According to SevenNet-l3i5 (machine-learned potential), Mg2GeSiN4 (Pc) has a mean atomic volume of 11.5 Å3/atom.
At the r²SCAN level, TiSiO₄ (titanium orthosilicate) (F4̄3m, #216) shows a mean atomic volume of 20.5 Å3/atom.
At the GGA-PBEsol level, CoAgCu₄ (Cm, #8) shows a mean atomic volume of 12.2 Å3/atom.
According to PET-OMAD-S (machine-learned potential), Cs₂AgAsI₆ (Fm3̄m, #225) (at 2 GPa) has a mean atomic volume of 35.9 Å3/atom.
According to GGA-PBEsol, Ce₂NiSi₃ (P6̄m2, #187) (+3% uniaxial strain along [11-20]) has a mean atomic volume of 18.7 Å3/atom.
According to optB88-vdW, TiSnS₂Se₂ (P2/m, #10) has a mean atomic volume of 23.3 Å3/atom.
At the PET-OMAD-S+D3(BJ) (machine-learned potential) level, AlB7N8 (P-6m2) (at 2 GPa) shows a mean atomic volume of 9.2 Å3/atom.
At the GGA-PBEsol level, Si3CGe2 (P3m1) (+3% biaxial strain in the (0001) plane) shows a mean atomic volume of 18.3 Å3/atom.